First-principles data

When Ba3Si6O12N2 (P-3) is calculated with HSE06 hybrid DFT, the magnetic moment is 0.0 μB/atom.
When Sr2Ti6O11N2 (Cm) is calculated with r2SCANh, the magnetic moment is 0.0 μB/atom.
We ran HSE06 hybrid DFT on CuHg2InSe4 (I-4) and found that its magnetic moment is 0.0 μB/atom.
When ullmannite-type IrSSb is calculated with r2SCAN meta-GGA, the magnetic moment is 0.0 μB/atom.
When BaO6PbSi2 (P2_1, no. 4) is calculated with r2SCAN meta-GGA, the magnetic moment is 0.0 μB/atom.
When K2Mo2O7 (potassium dimolybdate) (P-1, no. 2) is calculated with r2SCAN meta-GGA, the magnetic moment is 0.0 μB/atom.
When Ca3Ni2Zn2P4 (P-3m1) is calculated with r2SCAN meta-GGA (remark: the magnetic order is undecided), the magnetic moment is 0.1 μB/atom.
We ran r2SCAN meta-GGA on GdNpTe4 (P4mm, no. 99) (remark: the magnetic order is undecided) and found that its magnetic moment is 1.8 μB/atom.
We ran r2SCAN+rVV10 on BBa3O3P (P6_3/mmc, no. 194) and found that its magnetic moment is 0.0 μB/atom.
We ran r2SCAN meta-GGA on Cd2CuGaS4 (Cm, no. 8) and found that its magnetic moment is 0.0 μB/atom.
We ran r2SCAN+U on O9Ti2V4 (P-3c1, no. 165) and found that its magnetic moment is 0.0 μB/atom.
We ran r2SCAN meta-GGA on Sr3Ga3Ge2TaO14 (P321) and found that its magnetic moment is 0.0 μB/atom.
We ran r2SCAN meta-GGA on InNi2Sc4Si4 (C2/m, no. 12) and found that its magnetic moment is 0.0 μB/atom.
We ran r2SCAN meta-GGA on In7Y (P4/mmm, no. 123) and found that its magnetic moment is 0.0 μB/atom.
When F7HgNa3 (Cm, no. 8) is calculated with r2SCAN meta-GGA (remark: the magnetic order is undecided), the magnetic moment is 0.2 μB/atom.
We ran HSEsol on Se2TeZn3 (Cc, no. 9) and found that its magnetic moment is 0.0 μB/atom.
When ordered Ga0.25Al1.75O3 (R-3, no. 148) is calculated with r2SCAN+rVV10, the magnetic moment is 0.0 μB/atom.
When Ge2MnO6 (P4_2/mnm, no. 136) is calculated with r2SCAN+U, the magnetic moment is 0.3 μB/atom.
When Mg4Se3S (P-43m) is calculated with r2SCAN+rVV10, the magnetic moment is 0.0 μB/atom.
We ran r2SCAN+rVV10 on Bi2MgPd (P4/nmm, no. 129) and found that its magnetic moment is 0.0 μB/atom.
When Ba10Bi7Nb3O30 (P-1) is calculated with r2SCAN+rVV10, the magnetic moment is 0.0 μB/atom.
We ran r2SCAN meta-GGA on CuO2Pt (Pmmm, no. 47) and found that its magnetic moment is 0.0 μB/atom.
We ran DFT-LDA on Sb4Te3 (R-3m, no. 166) and found that its magnetic moment is 0.0 μB/atom.
When AlZn (R-3m, no. 166) is calculated with r2SCAN+D4, the magnetic moment is 0.0 μB/atom.